Computed values

At the the study of a defect (r2SCAN, against HSE06's band edges) level, the point defect Hᵢ in BaCu₂TeSe (space group Pnma) shows a ΔH_f of the defect at E_F = E_VBM + E_g/2 in its most favorable growth limit of 1.69 eV.
According to the study of a defect (r2SCAN, against HSE06's band edges), the point defect Cd_In in In₆WO₁₂ (space group R3̄) has a ΔH_f of the defect at E_F = E_VBM + E_g/2 in its most favorable growth limit of 1.57 eV.
At the the study of a defect (r2SCAN, against HSE06's band edges, with one trapped carrier's self-interaction removed) level, the point defect N_O in Cu₂GaAlO₄ (space group C2/c) shows a ΔH_f of the defect at E_F = E_VBM + E_g/2 in its most favorable growth limit of 2.97 eV.
At the the study of a defect (r2SCAN, against HSE06's band edges) level, the point defect C_N in MgZnZrSiN₄ (space group Pc) shows a ΔH_f of the defect at E_F = E_VBM + E_g/2 in its most favorable growth limit of 2.45 eV.
According to the study of a defect (r2SCAN+rVV10, against HSE06's band edges), the point defect Hᵢ in Na₂LiSb (space group P6₃/mmc) has a ΔH_f of the defect at E_F = E_VBM + E_g/2 in its most favorable growth limit of 1.06 eV.
According to the study of a defect (r2SCAN, against HSE06's band edges), the point defect N_O in Ca₃Al₂O₆ (space group I4/mmm) has a ΔH_f of the defect at E_F = E_VBM + E_g/2 in its most favorable growth limit of 1.82 eV.
According to the study of a defect (r2SCAN+rVV10, against HSE06's band edges, with one trapped carrier's self-interaction removed), the point defect Be_Al in AlTeAt (space group Pnma) has a ΔH_f of the defect at E_F = E_VBM + E_g/2 in its most favorable growth limit of -0.11 eV.
According to the study of a defect (r2SCAN, against HSE06's band edges), the point defect Fᵢ in Al₂GeO₅ (space group Cc) has a ΔH_f of the defect at E_F = E_VBM + E_g/2 in its most favorable growth limit of 4.71 eV and a F_i formation energy (E_F at midgap, elemental F reference) of 1.48 eV.
According to the study of a defect (r2SCAN, against HSE06's band edges), the point defect Fe_Al in AlTiPN₄ (space group R3) has a ΔH_f of the defect at E_F = E_VBM + E_g/2 in its most favorable growth limit of 2.72 eV.
According to the study of a defect (r2SCAN+rVV10, against HSE06's band edges), N on Se's site in Be4TeSe3 (space group I-42m) has a ΔH_f of the defect at E_F = E_VBM + E_g/2 in its most favorable growth limit of 1.04 eV.
At the the study of a defect (r2SCAN+rVV10, against HSE06's band edges) level, the point defect Hᵢ in CuAlP₄ (space group P4₁) shows a ΔH_f of the defect at E_F = E_VBM + E_g/2 in its most favorable growth limit of 1.69 eV and a ΔE_form(H_i, q = +1) at the VBM of 0.90 eV.
At the the study of a defect (r2SCAN, against HSE06's band edges, with one trapped carrier's self-interaction removed) level, the point defect Ag_Zn in wurtzite ZnS (space group P6₃mc) shows a ΔH_f of the defect at E_F = E_VBM + E_g/2 in its most favorable growth limit of 0.17 eV.
At the the study of a defect (r2SCAN+rVV10, against HSE06's band edges) level, the point defect Ge_As in Mg₂Sn₂As₃P (space group C2) shows a ΔH_f of the defect at E_F = E_VBM + E_g/2 in its most favorable growth limit of 1.38 eV.
According to the study of a defect (r2SCAN, against HSE06's band edges, with one trapped carrier's self-interaction removed), the point defect Na_Sr in Sr₂TiGeO₆ (space group Fm3̄m) has a ΔH_f of the defect at E_F = E_VBM + E_g/2 in its most favorable growth limit of 0.11 eV.
At the the study of a defect (r2SCAN, against HSE06's band edges) level, the point defect Hᵢ in SrPbSIF (space group P4/nmm) shows a ΔH_f of the defect at E_F = E_VBM + E_g/2 in its most favorable growth limit of 1.37 eV.
According to the study of a defect (r2SCAN, against HSE06's band edges), N on O's site in CsVO2(SO4) (space group Pbcm) has a ΔH_f of the defect at E_F = E_VBM + E_g/2 in its most favorable growth limit of 3.58 eV.